Computed values

Task: estimate the DFT-PBEsol result for VRuNb2O8 (Immm) (+1% biaxial strain in the (001) plane) (remark: doubtful).
Answer: longest Ru bond length in the first coordination shell 2.050 Å and strain perpendicular to the (001) plane -0.460 %

Q: What does DFT-PBE give for Zr2VRu3Si3 (Amm2) (ε_biax = +1.2% in the (001) plane)?
A: The longest Ru bond length in the first coordination shell is 3.059 Å and the strain perpendicular to the (001) plane is -0.915 %.

Task: estimate the DFT-PBE result for Ru3NiCuAl3 (Amm2) (ε_biax = -0.5% in the (001) plane).
Answer: longest Ru bond length in the first coordination shell 3.031 Å and strain perpendicular to the (001) plane 0.363 %

Q: What does DFT-PBEsol give for RuPtS4 (Cmmm) (at a pressure of 3 GPa)?
A: The longest Ru bond length in the first coordination shell is 2.318 Å and the relative volume variation is -1.982 %.

Task: estimate the DFT (r2SCAN) result for Ti2Ta2Ru5Al (Amm2) (-1% uniaxial strain along [001]).
Answer: longest Ru bond length in the first coordination shell 3.112 Å and mean lateral strain ε_lat 0.310 %

Q: What does rev-vdW-DF2 give for ordered RuCl1.5Br1.5 (Amm2)?
A: The longest Ru bond length in the first coordination shell is 2.488 Å.

Q: What does DFT-PBEsol give for RuMnO4 (Pmmm) (ε_biax = -3% in the (001) plane)?
A: The longest Ru bond length in the first coordination shell is 1.943 Å and the strain perpendicular to the (001) plane is 1.859 %.

Q: What does DFT (r2SCAN) give for RuRh (C2) (at a pressure of 16 GPa)?
A: The longest Ru bond length in the first coordination shell is 2.669 Å and the relative volume variation is -4.467 %.

Q: What does DFT-PBE give for TiTa2NbRu4 (Cmmm) (at a pressure of 4 GPa)?
A: The longest Ru bond length in the first coordination shell is 3.288 Å and the relative volume variation is -1.602 %.

Q: What does DFT-PBEsol give for Ru3Pt (Pmm2)?
A: The longest Ru bond length in the first coordination shell is 2.754 Å.

Task: estimate the DFT-PBEsol result for Zr3WRu2Si3 (Amm2) (ε_biax = +1.5% in the (100) plane).
Answer: longest Ru bond length in the first coordination shell 3.032 Å and strain perpendicular to the (100) plane -1.650 %

Task: estimate the DFT-PBEsol result for RuWO5 (Amm2).
Answer: longest Ru bond length in the first coordination shell 2.103 Å

Task: estimate the DFT-PBEsol result for RuAg (Cmmm) (at a pressure of 9 GPa).
Answer: longest Ru bond length in the first coordination shell 2.731 Å and relative volume variation -4.111 %

Q: What does DFT-PBE give for SrHfRu2Ge2 (Pmn2_1) (uniaxially strained by +1% along [010])?
A: The longest Ru bond length in the first coordination shell is 3.182 Å and the mean lateral strain ε_lat is -0.168 %.

Task: estimate the DFT-PBE result for LiLa2RuO6 (P21/c) (-1.5% uniaxial strain along [010]) (remark: not the ground state).
Answer: longest Ru bond length in the first coordination shell 1.974 Å and mean lateral strain ε_lat 0.421 %

Q: What does DFT-PBE give for TaNbRu5Pt (Pmm2) (ε_biax = -1% in the (001) plane)?
A: The longest Ru bond length in the first coordination shell is 2.791 Å and the strain perpendicular to the (001) plane is 1.000 %.

Task: estimate the DFT-PBE result for Sr6Ru2ZnO12 (C2/m) (at a pressure of 3 GPa).
Answer: longest Ru bond length in the first coordination shell 2.054 Å and relative volume variation -2.426 %

Task: estimate the DFT (r2SCAN) result for orthorhombic SrRuO3.
Answer: longest Ru bond length in the first coordination shell 1.990 Å

Q: What does DFT-PBEsol give for marcasite-type RuAs2 (Pnnm) (uniaxially strained by -0.75% along [010])?
A: The longest Ru bond length in the first coordination shell is 2.467 Å and the mean lateral strain ε_lat is 0.146 %.

Q: What does DFT-PBE give for TiTaNb5Ru7 (Amm2) (uniaxially strained by -1% along [100])?
A: The longest Ru bond length in the first coordination shell is 3.137 Å and the mean lateral strain ε_lat is 0.310 %.

Q: What does DFT-PBEsol give for Sr2ZrRuO6 (C2/m) (uniaxially strained by -0.75% along [100])?
A: The longest Ru bond length in the first coordination shell is 1.974 Å and the mean lateral strain ε_lat is 0.235 %.

Q: What does DFT-PBEsol give for Ru2NiAl3 (Cmmm) (-1.5% biaxial strain in the (001) plane)?
A: The longest Ru bond length in the first coordination shell is 3.053 Å and the strain perpendicular to the (001) plane is 1.145 %.

Task: estimate the DFT-PBEsol result for RuNi3Si8 (Cmmm).
Answer: longest Ru bond length in the first coordination shell 2.397 Å

Q: What does DFT-PBEsol give for GdLaRu4Si4 (Cmmm) (ε_biax = -0.5% in the (010) plane)?
A: The longest Ru bond length in the first coordination shell is 2.369 Å and the strain perpendicular to the (010) plane is 0.454 %.

Task: estimate the DFT (r2SCAN) result for RuB2 (Pmmn) (uniaxially strained by +1% along [001]).
Answer: longest Ru bond length in the first coordination shell 2.295 Å and mean lateral strain ε_lat -0.196 %

Q: What does DFT-PBE give for Ru5Rh (Pmm2) (uniaxially strained by +1.5% along [100])?
A: The longest Ru bond length in the first coordination shell is 2.763 Å and the mean lateral strain ε_lat is -0.341 %.

Task: estimate the DFT-PBEsol result for ordered W1.5Mo0.5Ru (Amm2).
Answer: longest Ru bond length in the first coordination shell 2.839 Å

Task: estimate the DFT (r2SCAN) result for RuIr5 (C2/m) (uniaxially strained by -1.2% along [001]).
Answer: longest Ru bond length in the first coordination shell 2.727 Å and mean lateral strain ε_lat 0.274 %

Q: What does DFT-PBE give for RuNiGe2 (P2_1) (ε_biax = +1.5% in the (010) plane)?
A: The longest Ru bond length in the first coordination shell is 3.040 Å and the strain perpendicular to the (010) plane is -1.532 %.

Q: What does DFT-PBE give for Ru2Al9 (P21/c) (at 3 GPa)?
A: The longest Ru bond length in the first coordination shell is 2.564 Å and the relative volume variation is -2.853 %.

Q: What does DFT (r2SCAN) give for TaRuIrCo (Pmmm) (uniaxially strained by -0.8% along [100])?
A: The longest Ru bond length in the first coordination shell is 2.716 Å and the mean lateral strain ε_lat is 0.308 %.

Q: What does DFT (r2SCAN) give for Ru5Pt (Pmmn) (ε_biax = +0.75% in the (001) plane)?
A: The longest Ru bond length in the first coordination shell is 2.745 Å and the strain perpendicular to the (001) plane is -0.504 %.